Ba2Ge (Pnma) / r2SCAN+SOC (remark: The undoped crystal's own electrons and holes change the coefficient by 10 μV/K or more up to 10¹⁸ per cm³ at 300 K, up to 10¹⁹ at 600 K and up to 10²⁰ at 900 K, and the second set's often at heavier doping and lower temperature too. Those values, of which some even have their sign reversed, hang on the gap, and on giving electrons and holes the same relaxation time. r2SCAN usually makes a gap too narrow. HSE06 gives these bands a gap of 0.33 eV) / b-axis Seebeck coefficient αb (undoped, T = 900 K) 2 uV/K